First-principles data

AlBN2 [#156], at 8 GPa
functional: DFT-PBEsol
(V − V_0)/V_0: -2.968 %

Sn2Hf4SiGeO16 [#115]
functional: DFT-PBEsol
lattice parameter along the a axis: 6.713 Å
lattice parameter c: 6.445 Å
density: 7.478 g/cc
average nearest-neighbor distance ⟨d_NN⟩: 1.863 Å
distance from silicon to the closest atom in its first coordination shell: 1.653 Å
largest Si–ligand distance in the first coordination shell: 1.653 Å

lithium niobium oxide (LiNbO3) [#12], +1% biaxial strain in the (001) plane
functional: HSE06@PBE
computed smallest direct gap: 5.698 eV
observed: unstrained LiNbO3 (R3c): smallest direct gap = 4.3 eV (single crystal, 298 K, direct transition)

HgCd3S3Se [#6]
functional: SevenNet-l3i5 (machine-learned potential)
E_f: -0.5 eV per atom

lithium tantalum niobium sulfide (Li2TaNbS6) [#83]
functional: DFT-PBEsol
density: 4.167 g/cc
average nearest-neighbor distance ⟨d_NN⟩: 2.466 Å
lattice parameter along the a axis: 6.329 Å
lattice parameter c: 4.776 Å
mean bond length between the S site and its 2 nearest neighbours: 2.407 Å

intermetallic PdPtMn2 [#216]
functional: AM05
remark: not the ground state; doubtful: it includes the strain energy of another functional's geometry
E_f: 0.1 eV per atom

intermetallic TiNb3Ru8Al4 [#166], +2.4% biaxial strain in the (0001) plane, other dimensions held
functional: DFT-PBEsol
average nearest-neighbor distance ⟨d_NN⟩: 2.624 Å
distance from ruthenium to the closest atom in its first coordination shell: 2.597 Å
largest Ru–ligand distance in the first coordination shell: 2.710 Å

titanium silicide (TiSi) [#65]
functional: PET-OMAD-S (machine-learned potential)
volume per atom: 14 Å³/atom

SbMnSe3 [#12]
functional: DFT-r2SCAN
net magnetization: 0.0 μB per atom

ordered Hf0.25Ti0.75Si [#31], -1.5% biaxial strain in the (001) plane, other dimensions held
functional: PET-MAD-S 1.6 (machine-learned potential)
E_strain: 7.451 meV per atom
average of the two in-plane principal stresses (tension taken as positive): -5.356 GPa

NbTi2CN2 [#38], +1% biaxial strain in the (100) plane
functional: DFT-r2SCAN
largest C–ligand distance in the first coordination shell: 2.197 Å
lattice strain Δd/d_0 of the (100) planes: -0.362 %

manganese zinc nitride (Mn3ZnN) [#221]
functional: SCAN
remark: not the ground state
net magnetization: 2.0 μB per atom

zirconium chromium molybdenum nitride (ZrCrMo4N6) [#156]
functional: PET-OMat-S (machine-learned potential)
E_f: -0.6 eV per atom

TiSn3S4Se4 [#164]
functional: DFT (LDA)
remark: doubtful: it includes the strain energy of another functional's geometry
E_f: -0.6 eV per atom

ordered Sn0.4Si0.1Ge0.5 [#44], +3% uniaxial strain along [010], other dimensions held
functional: DFT-PBE
DOS near E_F (about ±0.2 eV): 0.123 states/eV per atom
E_strain: 6.717 meV per atom
longitudinal stress in uniaxial tension (+) or compression (−): 2.426 GPa

NiSi [Pmmn], -0.75% biaxial strain in the (001) plane
functional: DFT-r2SCAN
DOS near E_F (about ±0.2 eV): 0.268 states/eV per atom
mean Fermi speed: 6.076 10⁵ m/s